formula & system & functional & remark & result \\
\hline
acid hydrolysis of the Si–O bond in the SiO2 cluster model Si(OSiH3)2(OH)-OH by aqueous H3O⁺ & 3 further explicit waters, etchant at 1 mol/L, associative path & ωB97M-V/SMD//B3LYP-D4 & this method missed its lab check; probably too high, as the hydronium must stay beside the bond & electronic energy of the reactant complex relative to the separated reactants -36.3 kJ/mol; electronic energy of the first transition state relative to the separated reactants (Si-O forms) 8.1 kJ/mol; electronic energy of the intermediate relative to the separated reactants (adduct) -2.7 kJ/mol; electronic energy of the second transition state relative to the separated reactants (Si-O breaks) 8.1 kJ/mol; electronic energy of the product complex relative to the separated reactants -39.3 kJ/mol \\
the aqueous cleavage of the Si-Si bond of Si(NH2)3-SiH3 (a cluster model of silicon-rich nitride) by OH⁻ & 3 further explicit waters, etchant at 1 mol/L, associative path & ωB97M-V/SMD//B3LYP-D4 & this method missed its lab check & electronic energy of the reactant complex relative to the separated reactants -37.5 kJ/mol; electronic energy of the first transition state relative to the separated reactants (Si-O forms) -21.3 kJ/mol; electronic energy of the first intermediate relative to the separated reactants (adduct) -62.1 kJ/mol; electronic energy of the second transition state relative to the separated reactants (Si-Si breaks) -55.2 kJ/mol; electronic energy of the second intermediate relative to the separated reactants (with the bond broken and a new group on the center) -91.2 kJ/mol; electronic energy of the third transition state relative to the separated reactants (H transfer) -68.6 kJ/mol \\
the aqueous cleavage of the Si-O bond of Si(CH3)(OH)2-OSiH3 (a cluster model of a low-k organosilicate) by HF & 6 further explicit waters, etchant at 1 mol/L, associative path & ωB97M-V/SMD//B3LYP-D4 & this method missed its lab check & electronic energy of the reactant complex relative to the separated reactants -51.4 kJ/mol; electronic energy of the first transition state relative to the separated reactants (Si-F forms) -11.2 kJ/mol; electronic energy of the intermediate relative to the separated reactants (adduct) -27.5 kJ/mol; electronic energy of the second transition state relative to the separated reactants (Si-O breaks and H transfer) -19.5 kJ/mol; electronic energy of the product complex relative to the separated reactants -62.1 kJ/mol \\
Si–Si scission by aqueous N(CH3)4⁺/OH⁻ in SiF3-SiH3 (Si cluster model) & 3 further explicit waters, etchant at 1 mol/L, its parts already together, associative path & ωB97M-V/SMD//B3LYP-D4 & this method missed its lab check & electronic energy of the reactant complex relative to the separated reactants -22.3 kJ/mol; electronic energy of the first intermediate relative to the separated reactants (adduct) -146.0 kJ/mol; electronic energy of the second transition state relative to the separated reactants (Si-Si breaks) -63.8 kJ/mol; electronic energy of the second intermediate relative to the separated reactants (with the bond broken and a new group on the center) -76.1 kJ/mol; electronic energy of the third transition state relative to the separated reactants (2 H transfers) -54.7 kJ/mol; electronic energy of the product complex relative to the separated reactants -252.4 kJ/mol \\
aqueous oxidation of the Si-Si bond of Si(OH)3-Si(OH)3 (a cluster model of silicon) by peracetic acid & 3 further explicit waters, etchant at 1 mol/L, multistep oxidation & ωB97M-V/SMD//B3LYP-D4 & this method missed its lab check & electronic energy of the reactant complex relative to the separated reactants -61.8 kJ/mol; electronic energy of the first transition state relative to the separated reactants (Si-O forms) 11.4 kJ/mol; electronic energy of the intermediate relative to the separated reactants (adduct) -14.7 kJ/mol; electronic energy of the second transition state relative to the separated reactants (Si-O forms, Si-Si breaks, O-O breaks and H transfer) -0.7 kJ/mol; electronic energy of the product complex relative to the separated reactants -671.2 kJ/mol \\
the aqueous cleavage of the Si-O bond of Si(OH)-O at a corner of the cage Si4O6, whose other corners bear H (a cluster model of SiO2) by H3PO4 & 3 further explicit waters, etchant at 1 mol/L, associative path & ωB97M-V/SMD//B3LYP-D4 & this method missed its lab check & electronic energy of the reactant complex relative to the separated reactants -46.7 kJ/mol; electronic energy of the first transition state relative to the separated reactants (Si-O forms) -32.1 kJ/mol; electronic energy of the intermediate relative to the separated reactants (adduct) -37.5 kJ/mol; electronic energy of the second transition state relative to the separated reactants (Si-O breaks and H transfer) -8.1 kJ/mol; electronic energy of the product complex relative to the separated reactants -110.0 kJ/mol \\
aqueous cleavage of the Si-N bond of Si(NH2)F2-N(SiH3)2 (a cluster model of silicon nitride) by the HO2⁻ anion with its O-O bond intact & 3 further explicit waters, etchant at 1 mol/L, associative path & ωB97M-V/SMD//B3LYP-D4 & this method missed its lab check & electronic energy of the reactant complex relative to the separated reactants -31.2 kJ/mol; electronic energy of the first intermediate relative to the separated reactants (adduct) -108.2 kJ/mol; electronic energy of the second transition state relative to the separated reactants (2 H transfers) -62.2 kJ/mol; electronic energy of the second intermediate relative to the separated reactants (adduct) -80.9 kJ/mol; electronic energy of the third intermediate relative to the separated reactants (adduct) -76.2 kJ/mol; electronic energy of the fourth transition state relative to the separated reactants (2 H transfers) -72.5 kJ/mol \\